bilayer of GaSe-type In2SSe (S-In-In-Se from the bottom) on InSe in AbbA CaaC stacking, stacking sequence read from the bottom up, capital letters denote anions, lattice-matched by strain; rev-vdW-DF2 (remark: not checked against measurements; sensitive to the choice of valence shells); total energy relative to the AbbA BccB-stacked bilayer 1.86 meV per unit cell; perpendicular distance between facing atomic planes of neighbouring layers 2.969 Å
chlorine-terminated m-HfO₂(1̄11) with a Cl surface density of 9.2 nm⁻², reaction Hf* + CO(g) → Hf(CO)* at a top Hf atom (originally bonded to 4 O and 3 Cl), 1.31 nm² supercell; r2SCAN+rVV10 (remark: not checked against measurements; includes the strain of a crowded layer; may include a rearrangement of the surface); ΔE_uptake of the ligand -0.56 eV
Si₂N₂O [Cmc2₁, #36], N_O–V_O center, charge +1, Cs symmetry, local vibrational mode: the 2nd highest of 2, in a phonon gap; DFT-r2SCAN (remark: its lab check passed, but had no case like this; the structure may be metastable in r2SCAN; may lie within the host's longitudinal optical band); mode frequency (harmonic) 797 cm⁻¹; harmonic wavenumber after ¹⁴N → ¹⁵N isotopic substitution at the defect N atom 794 cm⁻¹
SrAg2Ge2 [I4/mmm], (110) top surface, current in that plane and perpendicular to [1-11], single crystal with fully diffuse surfaces; r2SCAN + a Boltzmann size-effect model (remark: not checked against measurements; its bulk resistivity comes from a calculation that missed its lab check); square-wire resistivity at 295 K and 5 nm linewidth 50.0 μΩ-cm; square-wire resistivity at 295 K and 10 nm linewidth 31.6 μΩ-cm; square-wire resistivity at 295 K and 20 nm linewidth 22.3 μΩ-cm
gaseous BH2(NHMe2), name: (dimethylamine)dihydridoboron; ωB97M-V//ωB97X-D3(BJ) (remark: not checked against measurements); adiabatic ionization energy 5.18 eV
Ni₁₂Li₂P₇ [P6̄, #174], geometry optimized at the r²SCAN level; PBEsol + Boltzmann transport with a constant mean free path (remark: the same calculation in r2SCAN missed its lab check; a component's sign depends on the scattering that is assumed; so anisotropic that a polycrystal's value can lie far from the mean); ordinary Hall coefficient for B ∥ a and ωcτ ≪ 1 at 295 K (RH < 0 for electrons) 2.31 ×10⁻¹⁰ m³/C; low-field ordinary Hall coefficient RH at 295 K for B ∥ c 0.069 ×10⁻¹⁰ m³/C; low-field ordinary Hall constant at 295 K, averaged over field directions (positive if hole-like) 1.57 ×10⁻¹⁰ m³/C
amorphous Al₂O₃ with a surface OH density of 7.2 nm⁻², C atom (bonded to 3 H and C; one of 3 alike) of intact adsorbed AlEt3, adsorption density 0.90 nm⁻²; r2SCAN on r2SCAN+rVV10 geometries (remark: one small patch, and a learned potential made the glass; the surface is metastable, as it has a lower form); Bader charge on C in the ground state 0.03 e; Bader charge of C with the core hole (hole charge included) -1.09 e; adsorbate's uptake of Bader electrons in response to core ionisation (overstates the charge transfer) 0.07
BN [F-43m], As on B's site; DFT-HSE06 (remark: the host's gap may be too narrow); (+2/+1) double donor level above the valence band 3.96 eV; (+2/+1) double donor level below the conduction band 1.83 eV; (+1/0) donor level above the valence band 4.31 eV; donor ionization energy (+1/0) 1.48 eV
Al3Sc [Pm-3m], Ga on Sc's site at the antiphase boundary on (111), with a shift of 1/2[1-10]; RPBE on rescaled r2SCAN geometries (VASP) (remark: not checked against measurements; the reference site may not be converged); ΔE_seg (site adjacent to the fault plane, nearest position, negative = segregation favored) -0.621 eV
O(2×2)/Ru(0001) surface with hcp-site O at 1/4 ML coverage, C atom (bonded to 3 H and N; one of 6 alike) of intact adsorbed SiH(NMe2)3, adsorption density 0.99 nm⁻²; r2SCAN ΔSCF on r2SCAN+rVV10 geometries (remark: not checked against measurements; at best metastable, as a reacted form is lower; the hole is probably overscreened in this small cell); C 1s XPS chemical shift vs. gas-phase SiH[N(CH3)2]3 (C bonded to 3 H and N) after adding the surface's pre-adsorption work function 0.27 eV; final-state (screening) part of the C 1s shift (relative to C bonded to 3 H and N in gaseous SiH(NMe2)3, after adding the adsorbate-free surface's work function) -1.54 eV
TiZrPb₂O₆ [R3m, #160], Fᵢ; DFT-r2SCAN; net atomic charge of F from Bader analysis, defect charge state -1 -0.80 e
amorphous In-Ga-Zn oxide (In:Ga:Zn = 5:1:6), O atom (bonded to 3 In and 1 Zn; 3.74 Å from the defect) at an O vacancy holding two H (charge 0; as two H on metals; the missing O was bonded to 1 In and 3 Zn; nearest metals Zn at 1.9 Å, Zn at 1.9 Å, In at 2.1 Å, Zn at 2.2 Å and In at 3.6 Å); DFT-r2SCAN (remark: not checked against measurements; a learned potential made the glass; with the core hole its sign may differ); O 1s BE shift (initial state only) vs. mean O BE of the defect-free film -0.15 eV; initial-state O 1s core-level shift (CLS) from the same atom's binding energy in the pristine structure -0.01 eV
gas-phase dissociative ionization e⁻ + PH2(OSiMe3) → PH2 + OSiMe3⁺ (rearranged) + 2 e⁻; CCSD(T)//ωB97X-D3(BJ) (remark: not checked against measurements); 0 K thermochemical limit for the reaction 10.00 eV
ZnSe [F4̄3m, #216], extrinsic-type stacking fault on the (111) plane; HSE06 on r2SCAN geometries; potential energy offset for electrons across the fault, cation-face side minus anion-face side 0.018 eV
amorphous InGaZnO₄ with a surface OH concentration of 6.9 per nm², reaction O-SnBr3* + H2O → O-SnBr2(OH)* + HBr (co-reactant's ligand exchange; following O-H* + SnBr4 → O-SnBr3* + HBr; the grafted Sn is bonded to two O of the surface), 1.16 nm² supercell; transition-state theory on HSE06-D3(BJ)//r2SCAN+rVV10 (remark: r2SCAN+rVV10 missed its lab check on barriers; a lower path may exist; one patch of a glass that a learned potential made; the barrier may be largely the molecule's release from another site; the products lie above the transition state; the saddle may be that of another motion); base-10 logarithm of the rate constant (s⁻¹) at 400 °C, with the adsorbed state as the initial state 1.8
OH-terminated β-Ga₂O₃(010) with 5.8 terminal and 5.8 bridging hydroxyls per nm², S atom (in C2H5S; bonded to C, and to Ga of the surface; accepting an H bond from O) of the adsorbed product of the step OH* + EtSH → SEt* + H2O, adsorption density 0.73 nm⁻²; HSE06 ΔSCF on r2SCAN+rVV10 geometries (remark: its lab check passed, but had no case like this; the product may have lower forms); S 2p3/2 BE (vs. E_vac of the adsorbate-free surface, one-point calibration to experiment) 166.87 eV
H₂O₂ on NH₂/H-terminated Si(100)-(2×1), one of each per dimer, with the NH₂ groups all on one side of the dimer row, 0.85 intact molecules per nm²; RPBE-D3//r2SCAN+rVV10 (remark: not checked against measurements; at best metastable, as a reacted form is lower in r2SCAN+rVV10); adsorption energy E_ads (negative = exothermic) -0.53 eV
Mo(110) with no preadsorbed species, band of the in-plane vibration of H bonded to three Mo (mixed with the up-and-down vibration of H bonded to three Mo; the higher in wavenumber of 2 such; one mode per cell) at the reacting site before the step F* + H* → HF (earlier: HF dissociates at a bond to H), 1.1 nm² surface cell; DFT-PBEsol (remark: such values missed their lab check in r2SCAN+rVV10); harmonic normal-mode frequency 875 cm⁻¹
[Ga(CHO₂)(H₂O)₅]2+ (solvent: water), octahedral, singlet, ligand bound by 1 carboxyl O; ligand, in any protonation state: formate; ωB97M-V/SMD//B3LYP-D4 with no outer waters; HOMO energy -11.066 eV; E_LUMO (possibly a diffuse state) 0.233 eV; Gibbs energy of solvation in a continuum solvent -1018.6 kJ/mol; dipole moment (origin at the center of mass) 15.82 D
β-Si3N4(0001) with 6.0 OH and 6.0 NH per nm², carrying the product of Ru(dmbd)(CO)3 → Ru(dmbd)(CO)2* + CO, reaction Ru(dmbd)(CO)2* + H2 → RuH(CO)2(dmbd·H)*, 1.50 nm² cell; HSE06-D3(BJ)//r2SCAN+rVV10 (remark: not checked against measurements; a lower path may exist; the saddle may be that of another motion; the slab has a lower form); activation barrier from the adsorbed state 0.86 eV; transition-state level, with the zero of energy at the separated reactants 0.76 eV
bare TiN(100), recoil ejection of N from the surface, kick 25° from the outward normal at a random open azimuth to the N atom, which has 5 N-Ti bonds to the surface and is outermost, 0.71 nm² cell at 0 K; r2SCAN molecular dynamics (remark: not checked against measurements); estimated kinetic energy remaining in the outward motion of N once free of the surface, given a recoil of 11.89 eV 0.53 eV; estimated kinetic energy remaining in the outward motion of N once free of the surface, given a recoil of 13.26 eV 1.88 eV
gaseous InI2, name: indium diiodide; PBE0-D3(BJ)//ωB97X-D3(BJ) (remark: not checked against measurements; probably a little low, as the bonds to iodine come out too short); vertical electron affinity EA_v 2.51 eV; vertical detachment energy of the anion 3.34 eV
the reaction SiFI3* → SiFI2* + I* on Si-terminated tetragonal MoSi2(112); harmonic transition-state theory on rev-vdW-DF2 (remark: this method missed its lab check on barriers; an adsorbate has partly split); 200 °C forward rate constant, log10(k/s⁻¹) 11.9; 300 °C forward rate constant, log10(k/s⁻¹) 11.9; 400 °C forward rate constant, log10(k/s⁻¹) 12.0
Ca:Hf₀.₅Zr₀.₅O₂ in the antipolar Pbca phase, 3.12 cation% Ca, with compensating V_O on 1.56% of O sites, coherent with the (001) plane of the polar phase at -3% biaxial strain, in its own most stable orientation, one SQS supercell (Zr₁₆Hf₁₅CaO₆₃); r2SCAN+rVV10; cell volume normalised by the number of cation sites 33.01 Å^3; mean biaxial stress (tension positive) -4.1 GPa